DFT results

DFT (r2SCAN) run on monoclinic HfTiS4 (P2_1/m, monoclinic) finished: formation energy = -1.6 eV per atom
SevenNet-0 (machine-learned potential) run on tetragonal Pb2ZrSnO6 (P4/mmm, tetragonal) finished: formation energy = -1.9 eV per atom
LAK run on rhombohedral Ca3SiO5 (remark: doubtful: it includes the strain energy of another functional's geometry) finished: formation energy = -3.3 eV per atom [lab value: formation enthalpy = -2929 kJ/mol, or -3.3732 eV/atom (hatrurite, 298 K)]
DFT (PBE) run on LuInGa2O6 (Cm) finished: formation energy = -2.1 eV per atom
DFT (PBEsol) run on tetragonal Hf2Zr3O10 (I4/mmm, tetragonal) finished: formation energy = -3.6 eV per atom
PET-OMat-S (machine-learned potential) run on rhombohedral RuCo2NiSi8 (R3m, rhombohedral) finished: formation energy = -0.4 eV per atom
DFT (PBE) run on tetragonal Na2TaNbO6 (P4/mmm, tetragonal) (remark: doubtful: it includes the strain energy of another functional's geometry) finished: formation energy = -2.6 eV per atom
BLYP+D3 run on trigonal MgCd5S6 (P3m1, trigonal) finished: formation energy = -1.0 eV per atom
PBE+D3(BJ) run on tetragonal Cs2AuSbBr6 (P4/mmm, tetragonal) (remark: doubtful: it includes the strain energy of another functional's geometry) finished: formation energy = -1.2 eV per atom
r2SCAN+rVV10 run on monoclinic InSbS3 (C2/m, monoclinic) (remark: doubtful: it includes the strain energy of another functional's geometry) finished: formation energy = -0.5 eV per atom
rev-vdW-DF2 run on orthorhombic MoCoNi2 (Pmmm, orthorhombic) (remark: not the ground state; doubtful: it includes the strain energy of another functional's geometry) finished: formation energy = 0.0 eV per atom
PET-MAD-S 1.6 (machine-learned potential) run on orthorhombic BiGaTe2H2 (Pmm2, orthorhombic) finished: formation energy = 0.2 eV per atom
SevenNet-l3i5+D3(BJ) (machine-learned potential) run on rhombohedral Cd3Hg4S4Se3 (R3m, rhombohedral) finished: formation energy = -0.4 eV per atom
DFT (r2SCAN) run on cubic Sr2InNbO6 (Fm-3m, cubic) (remark: doubtful: it includes the strain energy of another functional's geometry) finished: formation energy = -2.9 eV per atom
DFT (PBE) run on monoclinic Co2Ni2ZnSn11 (P2/m, monoclinic) finished: formation energy = 0.1 eV per atom
optB88-vdW run on NaLiO (P63/mmc) finished: formation energy = -1.7 eV per atom
DFT (PBEsol) run on orthorhombic CdHg4SSe4 (Imm2, orthorhombic) finished: formation energy = -0.3 eV per atom
DFT (r2SCAN) run on orthorhombic Fe2PtCo (Cmmm, orthorhombic) (remark: doubtful: it includes the strain energy of another functional's geometry) finished: formation energy = -0.1 eV per atom
MACE-MPA-0 (machine-learned potential) run on rhombohedral Sn3Si (R3m, rhombohedral) finished: formation energy = 0.1 eV per atom
PBE+U run on orthorhombic LiSrV2O6 (Cmmm, orthorhombic) finished: formation energy = -2.6 eV per atom
MACE-MPA-0 (machine-learned potential) run on tetragonal MgZn3O4 (I-42m, tetragonal) finished: formation energy = -1.9 eV per atom
PET-OMAD-S (machine-learned potential) run on cubic InN (F-43m, cubic) finished: formation energy = 0.0 eV per atom [lab value: InN (P63mc): formation enthalpy = -4.8 kcal/mol (298 K)]
DFT (PBE) run on monoclinic W4GeSi7 (Pm, monoclinic) finished: formation energy = -0.3 eV per atom
DFT (PBE) run on rhombohedral GaAlO3 (R-3c, rhombohedral) finished: formation energy = -2.3 eV per atom